Calculated properties

When dissolved Ag in TaC (Fm-3m) (rich limits set by the pure elements or spontaneous vacancies, ignoring other compounds) is calculated with r²SCAN (remark: this method missed its lab check), the activation energy for Ta-vacancy-mediated diffusion at equilibrium under Ta-rich conditions, referenced to the most stable site is 7.33 eV, the equilibrium activation energy for diffusion by the C vacancy mechanism, relative to its most stable site (Ta-rich limit) is 3.94 eV, the equilibrium activation energy for diffusion by the Ta vacancy mechanism, relative to its most stable site (C-rich limit) is 6.70 eV and the activation energy for C-vacancy-mediated diffusion at equilibrium under C-rich conditions, referenced to the most stable site is 5.83 eV. We ran optB86b-vdW on r2SCAN geometries on dissolved Cu in Ta2N (P-31m) (rich limits set by the pure elements or spontaneous vacancies, ignoring other compounds) (remark: the same calculation in r2SCAN missed its lab check) and found that its activation energy for Ta-vacancy-mediated diffusion at equilibrium under Ta-rich conditions, referenced to the most stable site is 5.73 eV and its equilibrium activation energy for diffusion by the Ta vacancy mechanism, relative to its most stable site (N-rich limit) is 4.18 eV. We ran RPBE on r2SCAN geometries on dissolved Si in tantalum hemicarbide (#164) (rich limits from the elemental reference phases or the onset of spontaneous vacancy formation, neglecting secondary compound phases) (remark: the same calculation in r2SCAN missed its lab check) and found that its activation energy for Ta-vacancy-mediated diffusion at equilibrium under Ta-rich conditions, referenced to the most stable site is 8.62 eV and its equilibrium activation energy for diffusion by the Ta vacancy mechanism, relative to its most stable site (C-rich limit) is 6.67 eV. When dissolved Mo in Ta$_4$N$_3$ (#139) (ordered alloy, μ at each rich limit fixed by the pure element or where vacancies form spontaneously, secondary phases not included) is calculated with PBEsol on r2SCAN geometries (remark: the same calculation in r2SCAN missed its lab check), the activation energy for Ta-vacancy-mediated diffusion at equilibrium under Ta-rich conditions, referenced to the most stable site is 5.63 eV and the equilibrium activation energy for diffusion by the Ta vacancy mechanism, relative to its most stable site (N-rich limit) is 4.62 eV. We ran RPBE on r2SCAN geometries on dissolved Au in TaSi2 (P6222) (rich limits set by the pure elements or spontaneous vacancies, ignoring other compounds) (remark: the same calculation in r2SCAN missed its lab check; this route is in doubt) and found that its activation energy for Ta-vacancy-mediated diffusion at equilibrium under Ta-rich conditions, referenced to the most stable site is 10.76 eV and its equilibrium activation energy for diffusion by the Ta vacancy mechanism, relative to its most stable site (Si-rich limit) is 7.43 eV.